DFT results

compound; symmetry; functional; result
La5In2Te2; Cmce, #64; r2SCAN+rVV10; E_form -1.12 eV per atom
Mg2Rh9Zn; P4/mmm, #123; r²SCAN; "mean atoms-in-molecules (AIM) charge on Mg 1.62 e; mean atoms-in-molecules (AIM) charge on Rh -0.42 e; mean atoms-in-molecules (AIM) charge on Zn 0.56 e"